Calculated properties

Within optB88-vdW, LaSn2 (Fd-3m) is found to have a near-Fermi-level density of states (DOS, window half-width ≈ 0.2 eV) of 0.875 states/eV per atom.

Within HISS, Cu2In (Fd-3m) is found to have a near-Fermi-level density of states (DOS, window half-width ≈ 0.2 eV) of 0.163 states/eV per atom.

Co3PtN (Pm-3m) (biaxial ε∥ = -1%, (001) plane) was studied in r²SCAN+rVV10, where its near-Fermi-level density of states (DOS, window half-width ≈ 0.2 eV) equals 0.781 states/eV per atom, its spin polarization near EF equals -80.51 % and its max. atomic spin moment ms equals 1.791 μ_B.

Ag3IrAu2 (P4/mmm) was studied in HSE06, where its near-Fermi-level density of states (DOS, window half-width ≈ 0.2 eV) equals 0.534 states/eV per atom.

SrScAu2Ga2 (P-3m1) was studied in LDA, where its near-Fermi-level density of states (DOS, window half-width ≈ 0.2 eV) equals 0.473 states/eV per atom.

Within LDA, Zr4AgZn (P4/mmm) (keeping the Ti4AgZn lattice) is found to have a near-Fermi-level density of states (DOS, window half-width ≈ 0.2 eV) of 0.730 states/eV per atom.

In3AlNSb3 (Amm2) (under +1.5% shear between [010] and [001]) was studied in LDA, where its near-Fermi-level density of states (DOS, window half-width ≈ 0.2 eV) equals 0.245 states/eV per atom, its E(ε) − E(0) equals 0.434 meV per atom and its shear stress τ equals 0.352 GPa.

Within MS-PBEl, BaRh2Cu (R-3m) is found to have a near-Fermi-level density of states (DOS, window half-width ≈ 0.2 eV) of 1.033 states/eV per atom and a Fermi-surface average of vF of 1.749 10⁵ m/s.

Ru2N (P63/mmc) was studied in r²SCAN+rVV10, where its near-Fermi-level density of states (DOS, window half-width ≈ 0.2 eV) equals 0.899 states/eV per atom.

Pb4Si3C (P3m1) was studied in LDA, where its near-Fermi-level density of states (DOS, window half-width ≈ 0.2 eV) equals 0.278 states/eV per atom, its shear modulus (VRH average) equals 33.89 GPa, its polycrystalline Young's modulus (Hill) equals 85.92 GPa, its C11 equals 108.2 GPa, its C12 equals 42.60 GPa and its C13 equals 29.20 GPa.

Within HISS+SOC, SrMgCuSi2 (I-4m2) is found to have a near-Fermi-level density of states (DOS, window half-width ≈ 0.2 eV) of 0.179 states/eV per atom.

Within vdW-DF-cx, Sc2Sn (P63/mmc) is found to have a near-Fermi-level density of states (DOS, window half-width ≈ 0.2 eV) of 1.506 states/eV per atom.

Within rSCAN, CGe2Si5 (P3m1) (under +2.25% shear between [11-20] and [1-100]) is found to have a near-Fermi-level density of states (DOS, window half-width ≈ 0.2 eV) of 0.057 states/eV per atom.

Pt3Ag2Cu (P-3m1) (uniaxially strained by -2% along [11-20]) was studied in HSE06, where its near-Fermi-level density of states (DOS, window half-width ≈ 0.2 eV) equals 0.309 states/eV per atom, its E(ε) − E(0) equals 5.086 meV per atom and its uniaxial stress (tension positive) equals -5.580 GPa.

Y3AsS2 (P-3m1) was studied in r2SCAN, where its near-Fermi-level density of states (DOS, window half-width ≈ 0.2 eV) equals 0.364 states/eV per atom, its directionally averaged bare plasma frequency equals 4.911 eV, its basal-plane Drude plasma energy ħω_p equals 5.030 eV, its intraband plasma energy for polarisation parallel to the c axis equals 4.662 eV, its ρ0λ averaged over transport directions equals 16.21 10⁻¹⁶ Ω m² and its basal-plane ρλ equals 15.19 10⁻¹⁶ Ω m².

HfInSe (P4/nmm) was studied in optB86b-vdW, where its near-Fermi-level density of states (DOS, window half-width ≈ 0.2 eV) equals 0.416 states/eV per atom.

Within PBEsol, InGa3Sb3As (Cm) is found to have a near-Fermi-level density of states (DOS, window half-width ≈ 0.2 eV) of 0.043 states/eV per atom.

ScYInGa (P4mm) (keeping the LaYInGa lattice) was studied in HSE06, where its near-Fermi-level density of states (DOS, window half-width ≈ 0.2 eV) equals 0.547 states/eV per atom and its Fermi-surface average of vF equals 5.155 10⁵ m/s.

YMgGa (P63mc) (at p = 4 GPa) was studied in PBEsol, where its near-Fermi-level density of states (DOS, window half-width ≈ 0.2 eV) equals 0.526 states/eV per atom.

Zr3W3Ge2Si (P-62m) was studied in LDA, where its near-Fermi-level density of states (DOS, window half-width ≈ 0.2 eV) equals 1.002 states/eV per atom.

MgAuCu2 (I-4m2) was studied in HSE06, where its near-Fermi-level density of states (DOS, window half-width ≈ 0.2 eV) equals 0.240 states/eV per atom and its Fermi-surface average of vF equals 13.48 10⁵ m/s.

BaAuGaGe2 (I-4m2) was studied in HSE06, where its near-Fermi-level density of states (DOS, window half-width ≈ 0.2 eV) equals 0.218 states/eV per atom.

Pd4Cu (I4/mmm) was studied in PBEsol (remark: doubtful), where its near-Fermi-level density of states (DOS, window half-width ≈ 0.2 eV) equals 1.722 states/eV per atom.

Within PBEsol, CoAsTe (Pmn21) (on the lattice of IrAsTe) is found to have a near-Fermi-level density of states (DOS, window half-width ≈ 0.2 eV) of 0.306 states/eV per atom.

Ti2GeC (R3m) was studied in r2SCAN, where its near-Fermi-level density of states (DOS, window half-width ≈ 0.2 eV) equals 0.436 states/eV per atom and its Fermi-surface average of vF equals 4.654 10⁵ m/s.

LaScPt2Ge2 (P-3m1) was studied in r2SCAN, where its near-Fermi-level density of states (DOS, window half-width ≈ 0.2 eV) equals 0.325 states/eV per atom, its directionally averaged bare plasma frequency equals 4.115 eV, its basal-plane Drude plasma energy ħω_p equals 4.268 eV, its intraband plasma energy for polarisation parallel to the c axis equals 3.793 eV, its ρ0λ averaged over transport directions equals 19.45 10⁻¹⁶ Ω m² and its basal-plane ρλ equals 19.36 10⁻¹⁶ Ω m².

AgCuBi (I4mm) was studied in HSEsol, where its near-Fermi-level density of states (DOS, window half-width ≈ 0.2 eV) equals 0.248 states/eV per atom and its Fermi-surface average of vF equals 12.55 10⁵ m/s.

V3Ag (Pm-3n) was studied in r2SCAN, where its near-Fermi-level density of states (DOS, window half-width ≈ 0.2 eV) equals 1.005 states/eV per atom, its spin polarization near EF equals 26.35 % and its max. atomic spin moment ms equals 0.568 μ_B.

LaSc2Ga3 (P4/mmm) (-1.6% biaxial strain in the (001) plane) was studied in r2SCAN, where its near-Fermi-level density of states (DOS, window half-width ≈ 0.2 eV) equals 0.449 states/eV per atom, its E(ε) − E(0) equals 3.625 meV per atom and its average of the two in-plane principal stresses (tension taken as positive) equals -1.706 GPa.

CaAu2Al (P63/mmc) was studied in HISS+SOC, where its near-Fermi-level density of states (DOS, window half-width ≈ 0.2 eV) equals 0.315 states/eV per atom.

Ta2MoCr (Fm-3m) was studied in LDA, where its near-Fermi-level density of states (DOS, window half-width ≈ 0.2 eV) equals 0.842 states/eV per atom and its Fermi-surface average of vF equals 5.598 10⁵ m/s.

RbRaF6 (Pm-3) was studied in r²SCAN+SOC, where its near-Fermi-level density of states (DOS, window half-width ≈ 0.2 eV) equals 1.323 states/eV per atom.